Simulation summary

Crystal; Space group; Functional; Modulus of elasticity in shear [GPa]; Young's modulus E [GPa]; Poisson coefficient; Mass per unit volume [g/cc]; Bulk modulus B [GPa]; A^U
Mg4In15Ga; P4/mmm; DFT (r2SCAN); 9.8; 27.3; 0.40; 6.45; 45.2; 0.00
RbSO4F; P-1; DFT (r2SCAN); 10.4; 26.4; 0.26; 3.08; 17.9; 0.49
C2H7GdO8S; P-1; r2SCAN+rVV10; 24.8; 64.5; 0.30; 3.36; 51.8; 1.2
monoclinic Ag2 La4 S1; C2/m; DFT (r2SCAN); 17.7; 47.5; 0.34; 6.31; 49.3; 0.36